| Formula | Symmetry | Case | Method | Remark | Result |
|---|---|---|---|---|---|
| MoRb2O2S2 | C2/c, monoclinic | Nb at the Mo position, substitution level 1/4 | HSE | - | substitution energy E_sub -0.33 eV |
| Pd2ZrSb | P63/mmc, hexagonal | neutral Sb-on-Pd antisite defect, 32-atom supercell, referenced to the pure elements | r²SCAN+SOC | doubtful: it includes the strain energy of another functional's geometry | defect formation enthalpy ΔHf 2.27 eV |